r²SCAN+rVV10 gives Sr2NiI6 (C2/m, no. 12) an average of the 6 shortest interatomic distances from the Ni site of 2.842 angstrom.